{"compound": "half-Heusler BiMgNi", "system": "(1 1 0) slab, 8.9 Å film", "method": "PBE", "E_vac − EF [eV]": 4.1}
{"compound": "Cs2F6Zr", "space_group": "P-3m1", "system": "(10-10) slab, 21.4 Å film", "method": "LDA", "ionization potential (IP) [eV]": 7.6}